{"formula": "PbNaKN2", "sg": "No. 115", "xc": "GGA-PBE", "volume [Å³ per atom]": 21.7}
{"formula": "Ga4PBi2Sb", "sg": "No. 121", "xc": "GGA-PBEsol", "volume [Å³ per atom]": 27.5}